According to r2SCAN, the Frank partial of interstitial type in ZnSe (space group F-43m) (Burgers vector 1/3⟨111⟩, line along ⟨110⟩, fault plane (111), lowest core structure found, dipole array with cores 20 Å apart) (remark: not checked against measurements) has a min. bond angle (Zn core) of 73 deg, a maximum bond angle at the Zn core of 153 deg, a (ΔV/V_bulk)_min of the atomic Voronoi cells at the Zn core of -9.9 % and a most positive relative deviation of an atom's Voronoi cell volume from its bulk value at the Zn core of 8.5 %. At the r2SCAN level, the full screw dislocation in AlAs (space group F-43m) (Burgers vector 1/2⟨110⟩, line along ⟨110⟩, core structure: glide set, reconstructed with a double period, dipole array with cores 20 Å apart) (remark: not checked against measurements) shows a minimum bond angle in the dislocation core of 91 deg, a widest bond angle at the dislocation core of 127 deg, a lowest Voronoi volume change per atom with respect to the bulk, dislocation core of -3.9 % and a max[(V_Voronoi − V_bulk)/V_bulk] over core atoms of 7.7 %. According to r2SCAN, the non-dissociated 60° dislocation in InP (space group F-43m) (Burgers vector 1/2⟨110⟩, line along ⟨110⟩, glide plane (111), core structure: glide set, with a 5/7 ring and a single period, dipole array with cores 20 Å apart) (remark: not checked against measurements) has a min. bond angle (In core) of 92 deg, a maximum bond angle at the In core of 144 deg, a (ΔV/V_bulk)_min of the atomic Voronoi cells at the In core of -5.5 % and a most positive relative deviation of an atom's Voronoi cell volume from its bulk value at the In core of 22.7 %. At the r2SCAN level, the perfect screw dislocation in C (space group Fd-3m) (Burgers vector 1/2⟨110⟩, line along ⟨110⟩, lowest core structure found, dipole array with cores 10 Å apart) (remark: not checked against measurements) shows a minimum bond angle in the dislocation core of 93 deg, a widest bond angle at the dislocation core of 125 deg, a lowest Voronoi volume change per atom with respect to the bulk, dislocation core of -6.3 % and a max[(V_Voronoi − V_bulk)/V_bulk] over core atoms of 13.9 %. At the r2SCAN level, the Frank partial of vacancy type in ZnTe (space group F-43m) (Burgers vector 1/3⟨111⟩, line along ⟨110⟩, fault plane (111), lowest core structure found, dipole array with cores 20 Å apart) (remark: not checked against measurements) shows a min. bond angle (Te core) of 77 deg, a maximum bond angle at the Te core of 137 deg, a (ΔV/V_bulk)_min of the atomic Voronoi cells at the Te core of -9.8 % and a most positive relative deviation of an atom's Voronoi cell volume from its bulk value at the Te core of 20.2 %. According to r2SCAN, the non-dissociated 60° dislocation in Ge (space group Fd-3m) (Burgers vector 1/2⟨110⟩, line along ⟨110⟩, glide plane (111), core structure: glide set, with a 5/7 ring and its core atoms paired along the line, dipole array with cores 20 Å apart) (remark: not checked against measurements; the cell has little or no gap, so it may not be converged) has a minimum bond angle in the dislocation core of 92 deg and a widest bond angle at the dislocation core of 139 deg. At the r2SCAN level, the Shockley partial with its Burgers vector at 30° to the dislocation line in AlP (space group F-43m) (Burgers vector 1/6⟨112⟩, line along ⟨110⟩, glide plane (111), core structure: glide set, with its core atoms paired along the line, dipole array with cores 19 Å apart) (remark: not checked against measurements) shows a min. bond angle (P core) of 90 deg, a maximum bond angle at the P core of 125 deg, a (ΔV/V_bulk)_min of the atomic Voronoi cells at the P core of -5.3 % and a most positive relative deviation of an atom's Voronoi cell volume from its bulk value at the P core of 8.7 %.